DFT results

rev-vdW-DF2 gives subsurface interstitial N under the Si-terminated hexagonal MoSi2(10-11) surface (N areal density 1.4 nm⁻², energetically preferred site in the top 2.15 Å of the solid) a lowest of three vibrational eigenfrequencies with only the N atom free to move of 379 1/cm, a N vib. freq. (fixed host, 2nd highest of 3 modes) of 449 1/cm and a N local vibrational mode (LVM) frequency, highest of three, host frozen of 608 1/cm.
rev-vdW-DF2 gives the transition state for diffusion of N into the Si-terminated MnP-type RhSi(011) surface (axes b < a < c, 1.3 N atoms/nm², between its most stable site up to 2.15 Å deep and that 2.15 to 4.3 Å deep) (remark: a whole plane shifted sideways, so it may depend on the slab's size) a vibrational wavenumber of N in the frozen host (lower of two modes normal to the path) of 503 1/cm and a N vib. freq. (fixed host, higher of 2 modes ⊥ to path) of 569 1/cm.
rev-vdW-DF2 predicts that subsurface interstitial N under the Al/Sc-terminated Al3Sc(111) surface (1.1 N atoms/nm², most stable site up to 2.15 Å deep) has a lowest of three vibrational eigenfrequencies with only the N atom free to move of 350 1/cm, a N vib. freq. (fixed host, 2nd highest of 3 modes) of 384 1/cm and a N local vibrational mode (LVM) frequency, highest of three, host frozen of 524 1/cm.
rev-vdW-DF2 gives the transition state for diffusion of N into the Mo(110) surface (the most weakly bound atom of an adsorbed layer of 10.7 N atoms/nm² (6 per cell), with the others left on the surface, between its most stable site up to 2.15 Å deep and that 2.15 to 4.3 Å deep) a vibrational wavenumber of N in the frozen host (lower of two modes normal to the path) of 618 1/cm and a N vib. freq. (fixed host, higher of 2 modes ⊥ to path) of 681 1/cm.